{"compound": "reduced-density amorphous InGaZnO4 (ρ = 5.24 g cm⁻³)", "system": "O atom (bonded to 1 In, 1 Ga and 1 Zn; 3.25 Å from the defect) at interstitial H (charge -1; as a hydroxyl; nearest metals Ga at 2.6 Å, In at 2.7 Å, In at 2.7 Å, In at 2.9 Å and Zn at 3.0 Å)", "method": "DFT (r2SCAN)", "remark": "such values missed their lab check; a learned potential made the glass; metals trap two of the electrons, and in HSE06 such forms are almost never as stable as charge +1; includes a lasting rearrangement of the glass", "nuclear quadrupole coupling constant C_Q of ¹⁷O [MHz]": 5.04, "asymmetry ηQ of the quadrupole coupling tensor": 0.31}